Calculated properties

We ran transition-state theory on r2SCAN+rVV10 on the reaction PCl3 → PCl2* + Cl* (opening one of the surface's Si-Si bonds) on (110) face of silicon in which every outermost atom carries one hydrogen atom (cell footprint 1.25 nm², gas pressure set to 10 Pa) (remark: this method missed its lab check on sticking probabilities; with estimated vibrations) and found that its log10 of the prefactor of the reaction from the adsorbed state in s⁻¹ (250 °C) is 12.1 and its log10 of the rate constant of the reaction from the adsorbed state in s⁻¹ (250 °C) is -10.0. We ran r2SCAN-D4//ωB97X-D3(BJ) on the gas-phase reaction NH3 + cyclo[OSiH2OSiH2] → NH2SiH2OSiH2OH (second reactant: a molecular model of a siloxane ring of two Si; surface modeled: silica) (remark: not checked against measurements) and found that its activation enthalpy at 298 K (from separated reactants, singlet path) is 29.5 kJ/mol. We ran PBEsol on wurtzite AlN with Gd on 16.7% of the cation sites ((0001) film at 0% biaxial strain, one quasi-random Al40Gd8N48 cell, uniform polarization reversal through the layered hexagonal structure) and found that its spontaneous polarization (half the charge switched along c) is 120.2 μC/cm². We ran ωB97X-D3(BJ) on the gas-phase ligand exchange Cu(iPr-amd) + SiH3N(CH3)2 → Cu(N(CH3)2) + SiH3N(C(CH3)(NCH(CH3)2))(CH(CH3)2) (iPr-amd: N,N'-diisopropylacetamidinate) and found that its Cu-N distance (new bond in the first product) is 1.83 Å, its Cu-N Mayer bond order (new bond in the first product) is 0.94, its Hirshfeld charge on the Cu in the first product is 0.36 e, its Si-N distance (new bond in the second product) is 1.77 Å, its Si-N Mayer bond order (new bond in the second product) is 1.14 and its Hirshfeld charge on the Si in the second product is 0.31 e. When Sn substituting for Al at the Σ5 (310)[001] symmetric tilt grain boundary in CsCl-type RuAl (1.18 solute atoms per nm²) is calculated with LAK + Landauer transport (remark: the same calculation in r2SCAN missed its lab check on pure metals' clean boundaries; may not be converged), the specific resistance added to the clean boundary's is 0.080 fΩ m², the specific resistance is 2.65 fΩ m², the mean electron reflection probability is 77.5 % and the Landauer conductance per area is 0.2925 ×10¹⁵ S/m². We ran B3LYP-D4/C-PCM on the aqueous Si(OSiH₃)₂(OH)-OSiH₃ + NH₂O⁻ reaction (Si–O cleavage, SiO₂ cluster model) (3 additional explicit water molecules, 1 M etchant, associative mechanism) (remark: this method missed its lab check; B3LYP-D4 and ωB97M-V disagree, so the saddle may be misplaced; a lower path may exist) and found that its Gibbs energy rise at 25 °C (between the two points that set ωB97M-V's barrier) is 98.1 kJ/mol. When an O vacancy with added H near the interface of nitrided SiO2 on the polar faces of 4H-SiC (0.9 Å into the amorphous SiO2 from interface 1, the Si face, (0001), of 4H-SiC against nitrided SiO2) is calculated with HISS (remark: one site in one model; shallow levels aren't counted; probably a metastable form), the stable charge with the Fermi level at the VBM of 4H-SiC is 3 e and the stable charge with the Fermi level at the CBM of 4H-SiC is -1 e. We ran r2SCAN on a Ga atom (bonded to 4 O; 3.20 Å from the defect) at an O vacancy holding two H (charge 0; as two H on metals; the missing O was bonded to 3 Ga; nearest metals Ga at 1.8 Å, Ga at 1.8 Å, Ga at 2.5 Å, Ga at 3.1 Å and Ga at 3.5 Å) in amorphous Ga2O3 (remark: not checked against measurements; a learned potential made the glass; with the core hole its sign may differ) and found that its initial-state Ga 1s binding-energy shift (relative to its element's mean in the defect-free film) is 0.03 eV and its initial-state Ga 1s binding-energy shift (relative to the same atom without the defect) is 0.12 eV. When MoO2Cl2 adsorbed on a full inhibitor layer of 3-hexyne (bound by hexyne + H* → C6H11*; 2.7 per nm²) on amorphous TiO2 with 4.1 OH per nm² (1.46 nm² cell) is calculated with optB88-vdW//r2SCAN+rVV10 (remark: not checked against measurements; one patch of a glass that a learned potential made), the molecular adsorption energy (negative if bound) is -0.69 eV. When an O atom (bonded to 3 In; 3.50 Å from the defect) at interstitial H (charge -1; as a hydroxyl; nearest metals Zn at 2.6 Å, In at 2.7 Å, In at 2.8 Å, Zn at 2.9 Å and In at 3.1 Å) in a-InZnO (In:Zn = 2:1) is calculated with HSE06 on r2SCAN geometries (remark: such values missed their lab check; a learned potential made the glass; it may ionize in a larger cell; metals trap two of the electrons, and in HSE06 such forms are almost never as stable as charge +1), the quadrupole coupling C_Q of ¹⁷O is 3.58 MHz. We ran PBEsol on rescaled r2SCAN geometries on a freestanding 0.63 nm thick membrane with (100) surface orientation, made of Mo (Im3̄m) (at 300 K, for charge transport in the [001] direction in a slab of 4 atomic planes) (remark: not checked against measurements; functionals differ widely on its moments) and found that its ballistic conductance per width is 11.2 G₀/nm, its ballistic conductance per cross-sectional area is 1.39 ×10¹⁵ S/m², its ratio to the bulk's ballistic conductance per area is 1.06 and its ratio to the bulk's conductivity (at the same constant relaxation time) is 0.522. We ran ωB97M-V//ωB97X-D3(BJ) on the gas-phase dissociation SnMe3Ph → SnMe3 + Ph (remark: not checked against measurements) and found that its bond dissociation energy at 0 K is 3.43 eV. We ran transition-state theory on r2SCAN+rVV10 on the reaction Si-CH3 + CH3OH → Si-OCH3 + CH4 of one molecule with one Si-CH3 bond in organosilicate glass (SiCOH) with two methyl groups to three Si (modelled as Si27C18O45H54) (at one 1.84 Å bond picked for a low transition state and for a low product, with the attacked Si bonded to 3 O and 1 C, and the leaving C to 3 H and 1 Si at angles of 109°, 112° and 112° to the bond) (remark: not checked against measurements; the glass is a bond-switching model; no tunnelling or back reaction) and found that its log10 of the prefactor in s⁻¹ (including the zero-point term, 25 °C) is 14.1, its log10 of the rate constant in s⁻¹ (once the molecule is beside the bond, 400 °C) is -2.0, its log10 of the rate per bond in s⁻¹ (in equilibrium with the gas at 1 bar, 400 °C) is -5.7, its log10 of the prefactor in s⁻¹ (including the zero-point term, 400 °C) is 13.0, its log10 of the rate constant in s⁻¹ (once the molecule is beside the bond, 900 °C) is 4.0 and its log10 of the rate per bond in s⁻¹ (in equilibrium with the gas at 1 bar, 900 °C) is -1.1. We ran rev-vdW-DF2 on monolayer Bi2Se3 on a polar monolayer of α-In2Se3 (1×1 on 1×1 cells, the polar layer strained to fit, the polar layer's dipole away from Bi2Se3, which lies on its sixfold side) (remark: not checked against measurements) and found that its valence band offset (Bi2Se3's edge minus the polar layer's) is 0.435 eV, its valence band edge of Bi2Se3 relative to the vacuum below the polar layer is -5.053 eV, its conduction band offset (Bi2Se3's edge minus the polar layer's) is 0.385 eV and its conduction band edge of Bi2Se3 relative to the vacuum below the polar layer is -4.262 eV. We ran HSE06 at r2SCAN's lattice on a complex of substitutional F on the O site and a missing Si atom in α-quartz SiO₂ (charge +1, C1 symmetry, local vibrational mode: the highest of 2 found about its light atoms, an asymmetric O-O-Si stretch, in a phonon gap) (remark: its lab check passed, but had no case like this; further local modes may be missing) and found that its harmonic wavenumber (72-site cell, one k-point) is 980 cm-1. When the gas-phase reaction Mo(NEtMe)6 → Mo(NHMe)(NEtMe)5 + C2H4 is calculated with transition-state theory on ωB97M-V//PBE0-D3(BJ) (remark: not checked against measurements; spin-contaminated), the log10 of the high-pressure rate constant in s⁻¹ (200 °C) is -15.8, the log10 of the high-pressure rate constant in s⁻¹ (300 °C) is -10.6 and the log10 of the high-pressure rate constant in s⁻¹ (400 °C) is -7.0.